Calculated properties

GGA-PBEsol gives BaCu₂SiS₃Se (P1, no. 1) an effective mass of electrons of 0.46 mₑ.
HSE gives Ca₂SrWO₆ (C2/m, no. 12) an effective mass of electrons of 1.06 mₑ.
GGA-PBEsol gives KIrS₂ (P3̄m1, no. 164) an effective mass of electrons of 0.43 mₑ.
r²SCAN predicts that BaSn3Te4 (Cmmm) (remark: doubtful) has an effective mass of electrons of 0.13 mₑ.
HISS gives Sr₄Au₂AsP (P2/m, no. 10) (remark: doubtful) an effective mass of electrons of 0.27 mₑ.
r²SCAN gives SnPtS2Se2 (Imm2) an effective mass of electrons of 0.41 mₑ.
AM05 gives SrCaTe₆ (P4̄, no. 81) an effective mass of electrons of 0.16 mₑ.
AM05 predicts that Au₂MgSiSe₂Te₂ (C2, no. 5) has an effective mass of electrons of 0.44 mₑ.
LDA gives Ba3Se2Te (P-3m1) an effective mass of electrons of 0.37 mₑ.
optPBE-vdW predicts that W₃S₅Se (P3m1, no. 156) has an effective mass of electrons of 0.47 mₑ.
r²SCAN+rVV10 predicts that Mg2Cd3S3Se2 (R3m) has an effective mass of electrons of 0.18 mₑ.
BEEF-vdW gives Al₇P₄SbAs₂ (P1, no. 1) (remark: doubtful) an effective mass of electrons of 0.34 mₑ.